Calculated properties

Task: estimate the r²SCAN on HSE06 geometries result for chromium on the germanium site (CrGe) in rutile GeO2 [P42/mnm, tetragonal] (charge 0, spin 1, about D2h symmetry, nucleus: O with 2 Ge at 1.87 to 1.91 Å and 1 Cr at 1.89 Å, 1.89 Å from the atom with the most spin, mean of 4 alike).
Answer: quadrupolar coupling constant χ of oxygen-17 6.04 MHz and net unpaired spin inside the atomic Voronoi polyhedron 0.011 electrons

Q: What does r²SCAN+rVV10 give for the reaction C2H2(g) → C2H2* (addition to dangling bonds; one C atom bonds to each site) at two top atoms that face each other across a trough (bare Ge and bare Ge) on otherwise H-covered Si(110) (1.25 nm² cell) (remark: not checked against measurements)?
A: The adsorption energy before reaction (negative if bound) is -0.15 eV and the energy of the product relative to the separated reactants is -2.22 eV.

Task: estimate the RPBE//r²SCAN+rVV10 result for the etch step (*Ge)3GeCl + HCl(g) → (*Ge)2GeCl2 + *GeH (HCl breaking the Ge-Ge back bond) on H-terminated Ge(111) (one H per surface Ge atom) (simulation box with 1.25 nm² in-plane area) (remark: not checked against measurements).
Answer: reactant adsorption energy (negative if bound) -0.02 eV and E(product) − E(separated reactants) 1.07 eV

Task: estimate the DLPNO-CCSD(T)/CBS//B3LYP-D4 plus ωB97M-V/SMD solvation with no outer waters result for the complexation equilibrium [Pt(C2H4NO2)(H2O)2]⁺ + C2H4NO2⁻ ⇄ [Pt(C2H4NO2)2] + 2 H2O in water (ligand, in any protonation state: glycinate) (remark: the same calculation in ωB97M-V/SMD missed its lab check; the method's mean absolute error on like measurements is 9.5 log units).
Answer: log₁₀ K_bind (25 °C) 26.1

Task: estimate the r²SCAN on r²SCAN+rVV10 geometries result for a surface W atom (bonded to 2 O and 10 W, and to O of the adsorbate; 1.1 Å below the adsorbate-free surface's top heavy atom) beside reacted HCOOH (split into CH2O (on W) and O (on W)) on p(2×1)-O/W(110) (0.5 ML, threefold hollow) (surface concentration Γ = 0.88 nm⁻²) (remark: other products may be lower).
Answer: Bader effective charge of tungsten in the ground state 0.98 e and net Bader charge of the core-ionized tungsten atom, core-hole charge included 0.44 e

Q: What does harmonic transition-state theory on optB88-vdW//rev-vdW-DF2 give for the reaction Sc(acac)3* → Sc(CH3C(O)CHC(CH2)O)(acac)2* + H* on Al/Sc-terminated Al3Sc(111) precovered with 15.3 Al per nm² (2.03 nm² cell, acac: acetylacetonate) (remark: the same calculation in rev-vdW-DF2 missed its lab check on clean surfaces' barriers; the surface itself rearranges; the layer rearranges into a higher form than its reference, and a lower one may exist; may be too fast, as any rise to the separated fragments isn't counted)?
A: The log10 of the reactive uptake coefficient per gas-surface collision at T = 300 °C is 0.0.

Task: estimate the r²SCAN with semicore states result for an O atom (bonded to 3 Ga at 1.88 to 1.94 Å) in amorphous ternary oxide containing gallium and zinc in a mole ratio of 5 to 1 (non-defective cell, melt-quench realization 3) (remark: such values missed their lab check; a learned potential made the glass).
Answer: ¹⁷O C_Q 5.51 MHz

Task: estimate the r²SCAN with half a core hole result for an O atom (of a hydroxyl; neighbours Ga at 1.89 Å (which has 4 O), Ga at 2.03 Å (6 O); H at 0.974 Å; 0.97 Å from the defect) at interstitial H (charge +1; as a hydroxyl; nearest metals Ga at 2.3 Å, Ga at 2.5 Å, Ga at 2.5 Å, Ga at 2.7 Å and Ga at 3.2 Å) in amorphous ternary oxide containing indium and gallium in a mole ratio of 1 to 5 (spectral broadening 1 eV, measured ZnO peak used as the energy calibration standard) (remark: not checked against measurements; a learned potential made the glass).
Answer: O K-edge absorption intensity at the top of peak 1 of 3 (as a cross section) 1.19 Mb, σ_abs at O K-edge peak 2 of 3 1.28 Mb and photoabsorption cross-section σ at the 3rd of 3 O K-edge peaks 0.81 Mb

Q: What does DD-PBE0 give for V_O defect in amorphous In-Ge oxide, In/Ge = 5/1 (averaged over sites) (remark: a learned potential made the glass; not checked against measurements)?
A: The lowest single-hop vacancy migration barrier, charge +2 is 0.65 eV.

Q: What does r2SCAN give for an O atom (bonded to 2 In and 1 Ga; to 3 In and 1 Ga without the defect; 3.39 Å from the defect) at interstitial H (charge +1; as a hydroxyl; nearest metals Ga at 2.4 Å, In at 2.6 Å, In at 2.7 Å, In at 2.8 Å and In at 3.1 Å) in amorphous In-Ga oxide (In:Ga = 3:1) (remark: not checked against measurements; a learned potential made the glass; without the cell's charged background, about 0.2 eV higher per unit of positive charge; with the core hole its sign may differ)?
A: The initial-state O 1s binding energy relative to the average for oxygen in the defect-free film is 0.64 eV and the initial-state oxygen 1s core-electron binding energy minus that of the same atom without the defect is 0.25 eV.

Q: What does spin-polarized r²SCAN+rVV10 on geometries relaxed without spin give for a (001)-oriented ferroelectric BaTiO3 film (P4mm) sandwiched between short-circuited VN(001) electrodes (16 cation planes thick, ending in TiO2 below and BaO above, rock-salt VN strained to fit the film, abrupt single-domain model, at the bottom electrode) (remark: the same calculation in r2SCAN+rVV10 missed its lab check; carriers spilled into the film in r2SCAN+rVV10, so barriers and fields reflect a pinned band edge, not the interface; includes any change in the interface's bonding)?
A: The change in the interfacial barrier EC − EF on ferroelectric switching (P away from minus toward the electrode) is -0.06 eV.

Task: estimate the HSE06 result for a titanium–germanium defect pair (TiAl–GeAl) in 2H-AlN (charge +1, spin 1/2, about Cs symmetry, nucleus: Al with 4 N at 1.87 to 1.90 Å, 2.97 Å from the atom with the most spin, mean of 2 alike).
Answer: quadrupole coupling constant CQ(²⁷Al) 3.45 MHz, ηQ 0.68 and net unpaired spin inside the atomic Voronoi polyhedron 0.003 electrons

Task: estimate the r²SCAN on r²SCAN+rVV10 geometries result for an N atom (in H3N2; bonded to H and N, and to In of the surface) of the adsorbed product of the step N2H4 → NHNH2* + H* (N2H4 dissociates at a bond to H) on bare InP(110) surface (surface concentration Γ = 0.68 nm⁻²) (remark: the product may have lower forms).
Answer: Bader effective charge of nitrogen in the ground state -0.87 e, net Bader charge of the core-ionized nitrogen atom, core-hole charge included -0.87 e and adsorbate Bader electron gain in the core-hole state (overstates charge transfer) 0.44

Q: What does r²SCAN on HSE06 geometries give for F on O's site next to Mg on Hf's site in HfO2 [Pca21] (charge 0, spin 1/2, on the O site with 3 Hf at a mean 2.10 Å, about C1 symmetry, nucleus: Hf with 7 O at 2.02 to 2.27 Å, 2.27 Å from the atom with the most spin) (remark: this charge is never the stable one; the electron may be partly the host's own; the isotropic part lacks core polarization)?
A: The isotropic hyperfine coupling constant of ¹⁷⁷Hf is -14.5 MHz and the ¹⁷⁷Hf anisotropic hyperfine parameter b (A∥ = a + 2b) is -0.46 MHz.

Task: estimate the r²SCAN+rVV10 result for the reaction Si-CH3 + CH3OH → Si-OCH3 + CH4 of one molecule with one Si-CH3 bond in methylated silica glass (SiCOH) with equal numbers of methyl groups and Si atoms (simulation cell Si22C22O33H66) (one 1.84 Å Si–C bond chosen for a low transition state, attacked Si bonded to 3 O and 1 C, leaving C bonded to 3 H and 1 Si at 111°, 111° and 112° to the bond, before the molecule arrives) (remark: the glass is a bond-switching model).
Answer: Bader effective charge of the Si being attacked 3.14 e and net Bader charge on the departing C -0.73 e

Task: estimate the HSE06 result for F on O's site next to interstitial H in ZrSiO4 [I41/amd] (charge -1, spin 1/2, about C1 symmetry, nucleus: Zr with 7 O at 2.19 to 2.35 Å and 1 F at 2.30 Å, with the most spin) (remark: hardly checked against measurements for such a metal; the orbital term is left out, and may be large; the isotropic part lacks core polarization).
Answer: ⁹¹Zr anisotropic hyperfine coupling constant b (A∥ = a + 2b) 24.0 MHz